the gas-phase reaction GeCl3(NHMe) → GeCl3 + NHMe was studied in PBE0-D3(BJ), where its Ge-N bond distance to the departing ligand in the reactant complex equals 1.794 Å, its sum of Wiberg-Mayer bond orders to the leaving ligand equals 0.91, its relaxed force constant of the cleaved bond, before cleavage equals 351 N/m, its net charge on the dissociating ligand in the undissociated reactant from Bader analysis equals -0.44 e and its D$_{e}$ to unrelaxed fragments equals 329 kJ/mol.